Simulation summary

## F-43m GaAs host with tin incorporated at 3.7% of the gallium lattice positions (8.1×10²⁰ cm⁻³), neutral dopants in a periodic supercell, lattice constants fixed at the undoped r2SCAN values, -43m site symmetry
r²SCAN results
remark: not checked against measurements
average bond length around Sn: 2.600 Å
Sn displacement from the substitutional site: 0.00 Å
mean NN distance d_NN of the replaced atom (undoped host): 2.454 Å